Computed values

wurtzite GaN [P63mc], interstitial Al
functional: a hydrogen-like model (on r2SCAN's band mass)
remark: a hydrogen-like estimate
donor level below the CBM (DD-RSH-CAM): 0.03 eV